Crystal, System, Theory, Remark, Result
Heusler Co2MnGe(110)/tetragonal Si3Ge(112) [diamond structure (110)], -, r²SCAN+rVV10 with HSE06 band edges, this method failed a lab check: a barrier's change between two metals on one substrate, electron barrier 0.33 eV; hole barrier 0.50 eV
cubic ZrO2(111)/cubic MgS(100) interface, -, r²SCAN+rVV10 with HSE06 band edges, -, valence offset (film less substrate) -1.94 eV; conduction offset (film less substrate) -0.78 eV
perovskite LaRhO3(001) on top of cubic AlAs(110), -, r²SCAN+rVV10, -, work of separation 2.50 J/m²; shortest distance across 1.81 Å; interface dipole -1.11 eV
CsCl-type TlCl(110) on top of tetragonal PdS(110), -, r²SCAN+rVV10, -, work of separation 0.37 J/m²; shortest distance across 2.71 Å; interface dipole -0.58 eV
VIr/3C-SiC(001), -, DFT (r2SCAN), -, interface energy 1.67 J/m²
Si0.6875Ge0.1875Sn0.125/Si0.25Ge0.75 on Si0.5Ge0.5(110), -, HSE06 with spin–orbit coupling, -, electron barrier from the first layer into the second 0.294 eV; hole barrier from the first layer into the second -0.131 eV; calculated first layer's gap 0.651 eV; calculated second layer's gap 0.815 eV
NiSi/CdTe(001), -, DFT (r2SCAN), -, interface energy 1.38 J/m²
monoclinic HfO2(10-1) on top of scheelite-type SrZnF4(101), -, r²SCAN+rVV10, -, work of separation 1.51 J/m²; shortest distance across 1.93 Å; interface dipole 0.50 eV
monoclinic ZrS3(001) on top of zircon-type HfSiO4(101), -, r²SCAN+rVV10, -, work of separation 0.49 J/m²; shortest distance across 2.88 Å; interface dipole -0.45 eV
Mo(110) on LiYF4(112) (scheelite structure), -, r²SCAN+rVV10 with HSE06 band edges, -, electron barrier 3.84 eV
Bi replacing As at the interface between In0.25Ga0.75As and the GaAs(001) substrate, incorporated dose: 1.56x10^14 at/cm2, DFT (r2SCAN), -, "energy relative to the main interface site (in place of As, in the interior of GaAs) 0.01 eV; energy relative to the main interface site (in place of As, in the eighth atomic layer of GaAs) 0.01 eV; energy relative to the main interface site (in place of As, in the fourth atomic layer of GaAs) 0.00 eV; energy relative to the main interface site (in place of As, in the second atomic layer of GaAs) 0.00 eV; energy relative to the main interface site (in place of As, in the first atomic layer of In0.25Ga0.75As) 0.04 eV; energy relative to the main interface site (in place of As, in the interior of In0.25Ga0.75As) 0.03 eV"
rhombohedral GeSb2Te4(0001) on top of orthorhombic Sr3P4(010), -, r²SCAN+rVV10, -, work of separation 0.47 J/m²; shortest distance across 2.85 Å; interface dipole 1.11 eV
Rh(001) on BeO(10−10) (wurtzite structure), -, r²SCAN+rVV10, this method failed a lab check: a work of adhesion's change between two substrates, work of separation 1.05 J/m²; work of adhesion (at most twice the metal's surface energy) 1.05 J/m²; contact angle 131 degrees
tetragonal CuAl2(101) on top of rhombohedral CdCN2(11-20), -, r²SCAN+rVV10, this method failed a lab check: work of separation, work of separation 1.32 J/m²
interface of β-AlGaO3 with β-Ga2O3 on a (001) β-Ga2O3 substrate, -, a dielectric-dependent hybrid with spin–orbit coupling, this method failed a lab check: barrier for holes, hole barrier from the first layer into the second -0.140 eV
Au(100) contact to single-layer HfSe2, -, r²SCAN+rVV10 with HSE06 band edges, "this method failed a lab check: a barrier's change between two contacts, against spectra", electron barrier 0.265 eV; hole barrier 0.871 eV